DFT results

According to HISS, the (100) surface of In₃AsSSe₂ (Pmn2₁, no. 31) (4.1 Å thick film) has an electron affinity (EA) of 3.5 eV.

According to HSE06, Ca3Bi3As2PS3 (Cm) has a calculated band gap of 1.5 eV.

At the HSEsol level, Na substituting for Hf in Hf2ZrIr9 (P4/mmm) (1 in 4) shows a D(E) averaged from about 0.4 eV below to about 0.4 eV above E_F of 0.604 states/eV per atom.

According to r2SCAN+D3(BJ), a neutral Se interstitial (Seᵢ) in selenium (P2₁2₁2₁, no. 19) (relative to the pure elements, supercell of 32 atoms) has an energy of formation of 0.2 eV.

According to PBEsol, As at the N position (As_{N}) (next to 2 Al, 3 In and 1 Sc) in AlIn₂ScN₄ (P2/m, no. 10) (substituted fraction x = 1/16) has a ΔE_sub of 3.1 eV.

According to HSE06, a (100) thin film of CdCsAs (~9 Å thick, indexed on the ordered crystal's axes, outermost As replaced by Bi) has a calculated band gap of 0.6 eV.

According to r2SCAN, Y₃LaO₆ (R3, no. 146) has a lattice constant a of 5.893 Å and a unit-cell edge length c of 15.16 Å.

According to SCAN, the (010) surface of Hg₅BeTe₆ (Cm, no. 8) (13.5 Å thick film) (remark: doubtful: it includes the strain energy of another functional's geometry) has a surface energy γ of 0.1 J/m^2.